Simulation summary

LDA against the same mixture run on SiB₆O₁₁ (C2), compare: mixture finished: LDA energy relative to the mixture of competing phases = 65 meV/atom
GGA-PBE run on intermetallic MgCu₅Al₂ (P4/mmm) finished: density ρ = 6.13 g/cc, energy relative to competing phases = 40 meV/atom, crystal binding energy relative to isolated atoms = 3.41 eV atom⁻¹, density of states at the Fermi level = 0.25 per eV per atom
r²SCAN run on Lu2MnO4 (Fd-3m) finished: ΔHf = -3.21 eV atom⁻¹
r²SCAN+U run on cobalt vanadium oxide (CoV₂O₅) (C2/c) finished: degree of spin polarisation of a current flowing in the best direction = 0.0 %, maximum altermagnetic splitting ΔE_max = 0.00 eV, average altermagnetic spin splitting = 0.000 eV, energy of the lowest non-altermagnetic order relative to the lowest altermagnetic order = -17.3 meV per magnetic atom